Task: estimate the r2SCAN+rVV10 result for a (10$\bar{4}$) slab of Ba$_{2}$SiTe$_{2}$S$_{2}$ in P2$_{1}$/m, monoclinic (top layer Ba$_{0.5}$Te$_{0.5}$ (out of Ba$_{2}$SiTe$_{2}$S$_{2}$), then a half layer of Ba$_{2}$SiTe$_{2}$S$_{2}$, Ba$_{1.5}$SiTe$_{1.5}$S$_{2}$ (out of Ba$_{2}$SiTe$_{2}$S$_{2}$) and Ba$_{2}$SiTe$_{2}$S$_{2}$).
Answer: surface energy 0.50 J m-2

Q: What does r2SCAN+U give for a (100) slab of Ca$_{2}$CoSi$_{2}$O$_{7}$ in P$\bar{4}$2$_{1}$m, tetragonal (top layer O, then Ca)?
A: The surface energy is 1.26 J m-2.

Q: What does r2SCAN+U give for a (110) slab of MnSiO$_{3}$ in Pbcn, orthorhombic (top layer O, then Mn)?
A: The surface energy is 0.87 J m-2.

Q: What does r2SCAN+rVV10 give for the (001) surface of C10H12Br10S8 in P-1 (ending in H over H and C)?
A: The surface energy is 0.11 J m-2.

Task: estimate the r2SCAN meta-GGA result for the (10-11) surface of alpha-MoB2 in P6/mmm (ending in B over Mo).
Answer: surface energy 0.97 J m-2

Q: What does r2SCAN meta-GGA give for a (21$\bar{3}$4) slab of Bi$_{6}$SeO$_{12}$ in R$\bar{3}$, rhombohedral (top layer 2 O, then 3 O)?
A: The surface energy is 0.31 J m-2.

Q: What does r2SCAN meta-GGA give for a (100) slab of Ti$_{2}$C in Fd$\bar{3}$m, cubic (top layer Ti$_{2}$C, then Ti$_{2}$C)?
A: The surface energy is 2.06 J m-2.

Q: What does r2SCAN meta-GGA give for a (110) slab of AgSiTeO$_{6}$ in C2/c, monoclinic (top layer Si, then 2 O (out of TeO$_{2}$), O, O, Te (out of TeO$_{2}$) and Ag$_{2}$O$_{4}$)?
A: The surface energy is 1.20 J m-2.

Task: estimate the r2SCAN meta-GGA result for a (010) slab of Y$_{2}$FeC$_{4}$ in Ibam, orthorhombic (top layer Y, then C).
Answer: surface energy 0.96 J m-2

Task: estimate the r2SCAN meta-GGA result for a (103) slab of SrCr$_{2}$As$_{2}$ in I4/mmm, tetragonal (top layer Cr, then As).
Answer: surface energy 0.77 J m-2

Q: What does r2SCAN meta-GGA give for a (10$\bar{1}$1) slab of Ti$_{5}$Ga$_{3}$ in P6$_{3}$/mcm, hexagonal (top layer Ga, then Ti and Ti)?
A: The surface energy is 1.99 J m-2.

Task: estimate the r2SCAN meta-GGA result for a (0001) slab of Ti$_{3}$MoC$_{4}$ in R$\bar{3}$m, rhombohedral (top layer a half layer of Mo, then C).
Answer: surface energy 3.51 J m-2

Q: What does r2SCAN meta-GGA give for the (10-10) surface of TbAl2Si2 in P-3m1 (ending in half a plane of Tb over AlSi)?
A: The surface energy is 1.27 J m-2.

Task: estimate the r2SCAN meta-GGA result for the (110) surface of Zn2SnO4 in Cmmm (ending in Zn over O).
Answer: surface energy 0.56 J m-2

Task: estimate the r2SCAN+rVV10 result for a (10$\bar{1}$) slab of Na(H$_{3}$PO$_{4}$)(HSO$_{4}$) in P2$_{1}$, monoclinic (top layer NaHO, then O).
Answer: surface energy 0.34 J m-2

Task: estimate the r2SCAN+rVV10 result for the (001) surface of Nb2S in P4/nmm (ending in S over Nb).
Answer: surface energy 0.35 J m-2

Task: estimate the r2SCAN+rVV10 result for the (110) surface of Cd2ZnTe2Se in Cmc21 (ending in ZnSe over CdTe).
Answer: surface energy 0.39 J m-2

Q: What does r2SCAN meta-GGA give for a (100) slab of MgIn$_{8}$ in I4/mmm, tetragonal (top layer a half layer of MgIn$_{2}$, then 3 In)?
A: The surface energy is 0.43 J m-2.

Q: What does r2SCAN meta-GGA give for a (001) slab of open-framework Si (Si24) (top layer Si, then Si and Si)?
A: The surface energy is 1.11 J m-2.
Experimentally, Si (Fd-3m) has a surface energy of 1.24 J/m².

Task: estimate the r2SCAN meta-GGA result for a (107) slab of La$_{3}$Cu$_{4}$P$_{4}$O$_{2}$ in I4/mmm, tetragonal (top layer Cu, then O).
Answer: surface energy 0.80 J m-2

Task: estimate the r2SCAN+rVV10 result for a (010) slab of HfSiTe$_{4}$ in Cmc2$_{1}$, orthorhombic (top layer Te, then Te and Te).
Answer: surface energy 0.19 J m-2

Task: estimate the r2SCAN meta-GGA result for a (001) slab of ordered Hf$_{0.5}$Ti$_{0.5}$O$_{2}$ in I4$_{1}$/a, tetragonal (top layer 2 O, then HfTi).
Answer: surface energy 1.17 J m-2

Q: What does r2SCAN+U give for a (010) slab of K$_{2}$TiF$_{5}$ in Pnma, orthorhombic (top layer a half layer of K$_{2}$F, then F)?
A: The surface energy is 0.41 J m-2.

Task: estimate the r2SCAN meta-GGA result for a (110) slab of SrZnTi$_{2}$O$_{6}$ in C2/c, monoclinic (top layer O, then Sr).
Answer: surface energy 0.76 J m-2